r2SCAN gives gold diffusing by the vacancy mechanism in hexagonal niobium boride NbB2 (P6/mmm) (on Nb's site, paired with a vacancy of Nb) a Bader charge on Au at the saddle point of -0.50 e, an Au magnetic moment at the saddle point of 0.01 μB, a saddle-point relaxation volume of 10.0 Å3 and a minimum Au-B distance at the transition state of 2.10 Å.